DFT results

formula & symmetry & system & functional & remark & result \\
\hline
Cu3Sn & Pmmn & (100) surface, 4.3 Å film & DFT-LDA & - & density of states within about 0.2 eV of the Fermi energy 0.449 states/eV per atom \\
In6Al & C2/m & (100) surface, thickness t = 5.8 Å & DFT (r2SCAN) & - & density of states within about 0.2 eV of the Fermi energy 0.461 states/eV per atom \\
TaRuNiAl & P4mm & (110) surface, thickness t = 10.7 Å & DFT (PBEsol) & - & density of states within about 0.2 eV of the Fermi energy 0.871 states/eV per atom \\
CuGaTe2 & R-3m & - & DFT (r2SCAN) & - & density of states within about 0.2 eV of the Fermi energy 0.584 states/eV per atom; average v_F 6.942 10⁵ m/s \\
hcp Al & P63/mmc & (10-10) surface, 7.4 Å film & DFT (PBE) & - & density of states within about 0.2 eV of the Fermi energy 0.420 states/eV per atom \\
BaAl4 & I4/mmm & (100) surface, thickness t = 9.0 Å & DFT (PBEsol) & - & density of states within about 0.2 eV of the Fermi energy 0.485 states/eV per atom \\
NbRu2Al & P4/mmm & - & DFT-LDA & - & density of states within about 0.2 eV of the Fermi energy 0.317 states/eV per atom; average v_F 4.379 10⁵ m/s \\
MgZr3 & - & (111) film, about 10 Å thick & DFT (PBE) & - & density of states within about 0.2 eV of the Fermi energy 1.251 states/eV per atom \\
MgAg2La & Fm-3m & (110) surface, thickness t = 10.1 Å & DFT (PBEsol) & - & density of states within about 0.2 eV of the Fermi energy 0.792 states/eV per atom \\
WMoC & R3m & (11-20) surface, thickness t = 7.5 Å & optB88-vdW & - & density of states within about 0.2 eV of the Fermi energy 0.732 states/eV per atom \\
Ti2VCN2 & P-3m1 & (10-10) surface, thickness t = 7.8 Å & DFT (PBE) & doubtful & density of states within about 0.2 eV of the Fermi energy 0.588 states/eV per atom \\
PaC2 & - & (001) film, about 9 Å thick, with Si for the outermost C & DFT (r2SCAN) & doubtful & density of states within about 0.2 eV of the Fermi energy 0.415 states/eV per atom \\
NbSe2 & P63/mmc & freestanding sheet, 4-layer slab & LDA (VWN) & - & density of states within about 0.2 eV of the Fermi energy 0.910 states/eV per atom \\
fcc Ru & - & - & AM05 & - & density of states within about 0.2 eV of the Fermi energy 1.112 states/eV per atom; average v_F 6.599 10⁵ m/s \\
ZrPtGe2 & Pmn21 & - & DFT (PBE) & - & density of states within about 0.2 eV of the Fermi energy 0.410 states/eV per atom \\
fluorite-type NiSi2 & - & (111) surface, thickness t = 15.6 Å & DFT (PBE) & - & density of states within about 0.2 eV of the Fermi energy 0.326 states/eV per atom \\
Sn4As3 & R-3m & (10-11) surface, thickness t = 10.7 Å & DFT (r2SCAN) & - & density of states within about 0.2 eV of the Fermi energy 0.323 states/eV per atom \\
NiAl & C2/m & - & vdW-DF-C09 & - & density of states within about 0.2 eV of the Fermi energy 0.518 states/eV per atom \\
Co & - & (0001) film, about 8 Å thick, with Cu for the outermost Co & RPBE & - & density of states within about 0.2 eV of the Fermi energy 0.505 states/eV per atom; near-E_F spin polarization -32.83 %; largest on-site spin moment 1.567 μB \\
TaWS4 & Cm & - & DFT-LDA & - & density of states within about 0.2 eV of the Fermi energy 0.422 states/eV per atom \\
WVO4 & Cmmm & (010) surface, thickness t = 3.4 Å & DFT (PBE) & - & density of states within about 0.2 eV of the Fermi energy 0.707 states/eV per atom; near-E_F spin polarization 64.35 %; largest on-site spin moment 1.634 μB \\
NbC & - & (001) film, about 11 Å thick, with Ta for the outermost Nb & WC & - & density of states within about 0.2 eV of the Fermi energy 0.400 states/eV per atom \\
Fe3CoB2 & Fmm2 & (110) surface, thickness t = 7.0 Å & DFT-LDA & - & density of states within about 0.2 eV of the Fermi energy 0.866 states/eV per atom; near-E_F spin polarization -22.18 %; largest on-site spin moment 2.288 μB \\
HfTiMo2C4 & C2/m & - & DFT (r2SCAN) & - & density of states within about 0.2 eV of the Fermi energy 0.318 states/eV per atom \\
TiSi & Cmmm & (100) surface, thickness t = 5.5 Å & DFT-LDA & - & density of states within about 0.2 eV of the Fermi energy 0.967 states/eV per atom \\
PdPtSTe & R3m & sheet, 4 layers & optB88-vdW & - & density of states within about 0.2 eV of the Fermi energy 0.606 states/eV per atom \\
FeCo & Pm-3m & (110) surface, thickness t = 9.9 Å & DFT (PBEsol) & - & density of states within about 0.2 eV of the Fermi energy 0.679 states/eV per atom; near-E_F spin polarization -54.77 %; largest on-site spin moment 2.837 μB \\
β-LiPb & - & (110) surface, thickness t = 22.7 Å & DFT (r2SCAN) & doubtful & density of states within about 0.2 eV of the Fermi energy 0.315 states/eV per atom \\
phi-AgIn2 & I4/mcm & (101) surface, thickness t = 6.5 Å & revPBE & doubtful & density of states within about 0.2 eV of the Fermi energy 0.466 states/eV per atom \\
WP2 & Cmc21 & (010) surface, 16.8 Å film & DFT-LDA & - & density of states within about 0.2 eV of the Fermi energy 0.336 states/eV per atom \\
Li2AuGa & F-43m & (110) surface, 8.7 Å film & WC & - & density of states within about 0.2 eV of the Fermi energy 0.271 states/eV per atom \\
CGeSi4 & Imm2 & (010) surface, thickness t = 5.4 Å & DFT (PBEsol) & - & density of states within about 0.2 eV of the Fermi energy 0.442 states/eV per atom \\